Calculated properties

compound & symmetry & theory & remark & formation energy [eV per atom] \\
\hline
MoTa8 & #139 & hybrid DFT (HSE06) & doubtful: it includes the strain energy of another functional's geometry & -0.05 \\